DFT results

O vacancy close to the GaN(0001)/Al2O3 interface, interface 1, GaN (0001) (Ga face)/amorphous Al2O3, d = 4.8 Å into the Al2O3, site bonded to 3 Al atoms, Fermi level at the VBM of GaN, against O2 molecules / HISS (remark: one site in one model; not converged with the cell's size; not checked against measurements) / E^f (q = +1) 4.63 eV
F occupying the oxygen site in a-InGaZnO4 cooled from the melt at 270 K/ps, on the oxygen site formerly bound to gallium at 1.88 Å, indium at 2.08 and 2.36 Å and zinc at 2.28 Å, Fermi energy at the conduction band edge, with respect to ½F2 and ½O2 / HSE06 (remark: a learned potential made the glass; not checked against measurements; one site in one model) / defect formation energy E^f[X^q] for q = +1 -0.80 eV
Rh(chd) adsorbed on Rh(211), chd: 1,3-cyclohexadiene / rev-vdW-DF2 (remark: this method missed its lab check) / formation energy with Rh(s), CH4(g) and H2(g) as reference states 4.07 eV
interstitial-type H defect near the boundary of non-crystalline HfO2 on non-crystalline In3GaZn2O8, 3.0 Å into the amorphous In3GaZn2O8 from interface 1, bonded to 1 O at charge +1, bonded to 2 O at charge -1, Fermi level at the VBM of amorphous In3GaZn2O8, against H2 molecules / r²SCAN (remark: one site in one model; probably a metastable form; not checked against measurements) / E^f (q = 0) 2.21 eV